DFT results

SiBrCl2* → SiBrCl* + Cl* on Si-terminated HfSi(210) (b < c < a) was studied in optB88-vdW//rev-vdW-DF2 (remark: not checked against measurements), where its ΔEr (each adsorbed species calculated separately) equals -0.37 eV.
Within RPBE//rev-vdW-DF2, the reaction AlH2(iPr-amd)* → AlH(iPr-amd)* + H* on Al-terminated Ni2Al3(10-11) (iPr-amd: N,N'-diisopropylacetamidinate) (remark: the top lies below the separated reactants or products) is found to have a barrier height from the adsorbed reactant to the transition state of -0.53 eV and a TS energy vs. gas-phase reactant of -0.73 eV.
Within r²SCAN+rVV10//rev-vdW-DF2, the reaction NiCl* + H* → Ni* + HCl* on Ni/Si-terminated NiSi(010) (axes b < a < c) (remark: this method puts whole depositions too far uphill) is found to have a ΔEr (each adsorbed species calculated separately) of 1.63 eV.
a single Co adatom on Ta(110) with Ru in a quarter of its top layer was studied in transition-state theory on r²SCAN+rVV10 (remark: not checked against measurements; the added element's arrangement is assumed; the prefactor is assumed, and may be tenfold off), where its rate per path of the adatom exchange mechanism with a surface-layer atom at 25 °C equals 7e-05 s⁻¹, its rate per path of the adatom exchange mechanism with a surface-layer atom at 100 °C equals 0.16 s⁻¹, its rate per path of the adatom exchange mechanism with a surface-layer atom at 250 °C equals 1100 s⁻¹ and its rate per path of the adatom exchange mechanism with a surface-layer atom at 400 °C equals 140000 s⁻¹.
Interstitial V at the 90° Shockley partial in Si (space group Fd-3m) (Burgers vector 1/6⟨112⟩, line along ⟨110⟩, glide plane (111), core structure: glide set, with the single-period reconstruction, one defect per 15.4 Å of line) was studied in r2SCAN, where its shortest bond length of V at the dislocation core in the +1 charge state equals 2.42 Å, its Löwdin charge on V at the dislocation core in charge state +1 equals 0.66 e, its Hirshfeld moment on the V atom at the dislocation core (q = +1) equals 1.83 μ_B, its lowest-energy site to core center distance (q = +1) equals 3.2 Å and its ΔV/V (Voronoi) of its most favorable site in the clean core (q = +1) equals 0.9 %.
Within LAK on r²SCAN geometries, a Zn atom (bonded to 5 O; to 4 O without the defect; 3.94 Å from the defect) at an O vacancy (charge +2; the missing O was bonded to 1 Ga and 2 Zn; nearest metals Zn at 2.4 Å, Ga at 2.4 Å, Zn at 3.0 Å, Zn at 3.2 Å and Zn at 3.5 Å) in gallium zinc oxide (amorphous, 1 Ga per 2 Zn) (remark: such values missed their lab check; a learned potential made the glass) is found to have a C_Q(⁶⁷Zn) of 25.8 MHz.
Within RPBE on rescaled r²SCAN geometries, a freestanding 0.78-nm-thick (110)-oriented thin film of TaN (space group Fm-3m, No. 225) (number of atomic layers: 5, T: 300 K, transport axis: [001]) (remark: not checked against measurements) is found to have a G_ball/W (ΔEF = -0.2 eV) of 9.15 G₀/nm, a G_ball/W (ΔEF = -0.1 eV) of 8.47 G₀/nm, a G_ball/W (ΔEF = +0.1 eV) of 7.58 G₀/nm and a G_ball/W (ΔEF = +0.2 eV) of 7.52 G₀/nm.
A pair made of substitutional aluminum on the germanium site and substitutional gallium on the germanium site in rutile GeO2 (space group P4_2/mnm, No. 136) (charge -1, spin 1/2, about Cs symmetry, nucleus: Ge with 6 O at 1.86 to 1.93 Å, 3.32 Å from the atom with the most spin) was studied in HSE06, where its ⁷³Ge quadrupolar coupling constant equals -22.9 MHz, its ηQ equals 0.69, its spin density integrated over the atom's Voronoi cell equals -0.001 electrons and its site-projected net spin of p character (PAW sphere) equals -0.001 electrons.
Within r2SCAN, the 24 Ga atoms in a-InGaZnO (In:Ga:Zn = 3:2:1) (sample 6, generated by quenching, no defect introduced) (remark: not checked against measurements; a learned potential made the glass) is found to have a mean Ga 1s core-level binding-energy shift in the initial-state approximation for the 18 sites bonded to 4 O, with respect to the mean of all Ga sites of 0.03 eV and a mean Ga 1s core-level binding-energy shift in the initial-state approximation for the 5 sites bonded to 5 O, with respect to the mean of all Ga sites of -0.05 eV.
Within RPBE ΔSCF on r²SCAN+rVV10 geometries, a C atom (bonded to H and 2 C, and to Mo of the surface; C-C 1.44 to 1.45 Å, C-surface Mo 2.61 Å) of intact adsorbed NiCp2 on bare Mo(110) (coverage 0.89 per nm²) (remark: its lab check passed, but had no case like this; partly dissociated, with a bond stretched by over 18%; at best metastable, as a reacted form is lower) is found to have a C 1s binding energy (referenced to the Fermi level, calibrated to one measured line) of 284.45 eV.
Within r²SCAN-D4/SMD//B3LYP-D4 with 12 explicit outer waters, the reaction [Hg(C2H8N2)(H2O)4]²⁺ ⇌ [Hg(C2H8N2)(OH)]⁺ + 3 H2O + H⁺ in aqueous solution (ligand, in any protonation state: ethylenediamine) (remark: the same calculation in ωB97M-V/SMD missed its lab check; the method's mean absolute error on like measurements is 2.6 log units) is found to have a −log Ka at 25 °C of 0.9.
Be on In's site next to Sn on In's site in zinc-blende InP (space group F-43m) (charge 0, atom: Be with 4 P at 2.23 to 2.30 Å, part of the defect) was studied in PBEsol ΔSCF on r²SCAN geometries (remark: such values missed their lab check, which had only other elements; one k-point can split like atoms by about 0.3 eV), where its Be 1s core-level binding energy shift relative to substitutional Be on the In site in charge state -1 equals 0.30 eV.